Computed values

Within rSCAN, WSn3S3Se5 (P3m1) is found to have a DOS near E_F (about ±0.4 eV) of 0.200 states/eV per atom. In3Al5P6Sb2 (R3m) was studied in r2SCAN+rVV10, where its DOS near E_F (about ±0.4 eV) equals 0.062 states/eV per atom. Within SOGGA, Ca6AgAuAl4 (I4/mmm) is found to have a DOS near E_F (about ±0.4 eV) of 0.539 states/eV per atom. MgLaAgSiGe (C2221) was studied in HISS+SOC, where its DOS near E_F (about ±0.4 eV) equals 0.326 states/eV per atom and its ΔH_mix relative to MgLaAgSi2 (I-4m2) and MgLaAgGe2 (I-4m2) equals 2.930 meV atom⁻¹. Within PBEsol+SOC, RhAu (Fddd) is found to have a DOS near E_F (about ±0.4 eV) of 1.278 states/eV per atom, a maximum site-projected spin moment of 0.667 Bohr magnetons and a magnitude of the largest atomic orbital magnetic moment of 0.028 Bohr magnetons. InGaAl2Sb4 (C2/m) was studied in optB88-vdW, where its DOS near E_F (about ±0.4 eV) equals 0.533 states/eV per atom. Within DFT (PBEsol), MnIr4 (I4/m) (remark: not the ground state) is found to have a DOS near E_F (about ±0.4 eV) of 0.999 states/eV per atom, a spin polarization near the Fermi level of 10.51 % and a maximum site-projected spin moment of 2.052 Bohr magnetons. Within r2SCAN+D3(BJ), Ca2Mg2Au4AlGa (C222) is found to have a DOS near E_F (about ±0.4 eV) of 0.430 states/eV per atom. Within GFN1-xTB (tight binding), NbS2 (P63/mmc) (remark: doubtful: it relaxed to a cell whose proportions differ from the given one's by over 8%) is found to have a DOS near E_F (about ±0.4 eV) of 0.929 states/eV per atom. Zr3NbO8 (P-43m) was studied in DFT (r2SCAN), where its DOS near E_F (about ±0.4 eV) equals 0.452 states/eV per atom. Ga6N2P3As (P3m1) (+3% biaxial strain in the (0001) plane) was studied in r2SCAN+rVV10+SOC, where its DOS near E_F (about ±0.4 eV) equals 0.046 states/eV per atom, its strain energy E_s equals 20.11 meV atom⁻¹ and its average in-plane stress (tensile positive) equals 5.855 GPa. Within DFT (r2SCAN), TiMo2Al9 (Fmmm) is found to have a DOS near E_F (about ±0.4 eV) of 0.344 states/eV per atom. MgInZr8Ag2 (I4/mmm) was studied in optB88-vdW, where its DOS near E_F (about ±0.4 eV) equals 0.912 states/eV per atom. Within DFT (LDA), La6Sb2AsTe3 (C2/m) is found to have a DOS near E_F (about ±0.4 eV) of 0.506 states/eV per atom. HfCoPt2 (P4/mmm) was studied in rev-vdW-DF2, where its DOS near E_F (about ±0.4 eV) equals 0.613 states/eV per atom, its spin polarization near the Fermi level equals -54.49 % and its maximum site-projected spin moment equals 0.855 Bohr magnetons. Within rev-vdW-DF2, BaSrFe2Rh2P4 (C222) is found to have a DOS near E_F (about ±0.4 eV) of 0.474 states/eV per atom and a ΔH_mix relative to BaFeRhP2 (I-4m2) and SrFeRhP2 (I-4m2) of 7.100 meV atom⁻¹. Within DFT (LDA), InCu2Ga3O6 (C2/m) is found to have a DOS near E_F (about ±0.4 eV) of 0.096 states/eV per atom. Within SG4, Zn3Ge3P3SbAs2 (Cm) is found to have a DOS near E_F (about ±0.4 eV) of 0.086 states/eV per atom and a ΔH_mix relative to ZnGePAs (R3m) and ZnGePSb (R3m) of -0.255 meV atom⁻¹. SnGeO3 (R3m) was studied in DFT (r2SCAN), where its DOS near E_F (about ±0.4 eV) equals 0.186 states/eV per atom. Within hybrid DFT (HSE06), Mg2AgZn3 (R-3m) is found to have a DOS near E_F (about ±0.4 eV) of 0.218 states/eV per atom. Within HSE12s, Mg3Y6Al2In (Immm) is found to have a DOS near E_F (about ±0.4 eV) of 0.511 states/eV per atom. MgPt3 (Fmmm) was studied in hybrid DFT (HSE06), where its DOS near E_F (about ±0.4 eV) equals 0.722 states/eV per atom and its maximum zone-centre vibrational frequency of the computational cell equals 276.5 cm^-1. HfMoGe (Pnma) (+4.5% biaxial strain in the (100) plane) was studied in hybrid DFT (HSE06), where its DOS near E_F (about ±0.4 eV) equals 0.346 states/eV per atom, its strain energy E_s equals 62.73 meV atom⁻¹ and its average in-plane stress (tensile positive) equals 12.28 GPa. NbO2 (Cm) was studied in r2SCAN+D3(BJ), where its DOS near E_F (about ±0.4 eV) equals 0.438 states/eV per atom. MoVN2 (P-6) was studied in rev-vdW-DF2, where its DOS near E_F (about ±0.4 eV) equals 0.458 states/eV per atom. Within DFT (PBEsol), Hf2SiGe (Pmn21) is found to have a DOS near E_F (about ±0.4 eV) of 0.263 states/eV per atom, a Voigt–Reuss–Hill shear modulus of 88.09 GPa, a Hill Young's modulus E_H of 221.1 GPa, a maximum zone-centre vibrational frequency of the computational cell of 357.4 cm^-1, a ΔH_mix relative to HfGe (Pnma) and HfSi (Pnma) of 10.81 meV atom⁻¹ and a Poisson's ratio (Voigt–Reuss–Hill average) of 0.255. Within hybrid DFT (HSE06), ZrSc3In2Al2 (I4mm) is found to have a DOS near E_F (about ±0.4 eV) of 0.620 states/eV per atom, a Voigt–Reuss–Hill shear modulus of 54.85 GPa, a Hill Young's modulus E_H of 134.7 GPa, a maximum zone-centre vibrational frequency of the computational cell of 297.4 cm^-1, a ΔH_mix relative to Zr2InAl (P4/mmm) and Sc2InAl (P4/mmm) of 10.91 meV atom⁻¹ and a Poisson's ratio (Voigt–Reuss–Hill average) of 0.228. Within AM05, NbVRh4Sn2 (Cmmm) (remark: not the ground state) is found to have a DOS near E_F (about ±0.4 eV) of 0.786 states/eV per atom, a spin polarization near the Fermi level of 35.72 % and a maximum site-projected spin moment of 1.454 Bohr magnetons. Within DFT (PBEsol), NbVPt3Zn (I4/mmm) is found to have a DOS near E_F (about ±0.4 eV) of 0.590 states/eV per atom, a Voigt–Reuss–Hill shear modulus of 113.2 GPa, a Hill Young's modulus E_H of 292.8 GPa, a maximum zone-centre vibrational frequency of the computational cell of 267.0 cm^-1, a ΔH_mix relative to V2Pt3Zn (P4/mmm) and Nb2Pt3Zn (P4/mmm) of 6.973 meV atom⁻¹ and a Poisson's ratio (Voigt–Reuss–Hill average) of 0.293. Within MVS, Cd2Cu4S3Se3 (P3m1) is found to have a DOS near E_F (about ±0.4 eV) of 0.718 states/eV per atom. AgNi2Au2Sn (Imm2) was studied in rMS-RPBEl, where its DOS near E_F (about ±0.4 eV) equals 0.759 states/eV per atom. CrAgSe4 (P2/m) was studied in PBEsol+SOC, where its DOS near E_F (about ±0.4 eV) equals 0.345 states/eV per atom, its maximum site-projected spin moment equals 2.754 Bohr magnetons and its magnitude of the largest atomic orbital magnetic moment equals 0.017 Bohr magnetons.